DFT results

Compound, Space group, System, Method, Remark, Base-10 logarithm of the number of vacancies per host atom needed to bind half of the helium atoms at 100 °C, Base-10 logarithm of the number of vacancies per host atom needed to bind half of the helium atoms at 400 °C, Base-10 logarithm of the number of vacancies per host atom needed to bind half of the helium atoms at 800 °C
tungsten mononitride (WN), "Pm-3m, cubic", one He atom captured by the N monovacancy, RPBE on rescaled r2SCAN geometries, not checked against measurements; a site further from the vacancy may bind it more, -2.3, -1.8, -1.6
trinickel aluminide (Ni3Al), "Pm-3m, cubic", one He atom captured by the Al monovacancy, PBEsol on rescaled r2SCAN geometries, "not checked against measurements; run without spin, though r2SCAN would give the crystal moments", -34.5, -19.1, -12.0